First-principles data

formula, space group, case, theory, density of states within about 0.4 eV of the Fermi level [states/eV per atom]
HfTi7N4, Imm2, "neutral N vacancy (site 3 of 3), 36-atom cell", LDA, 0.593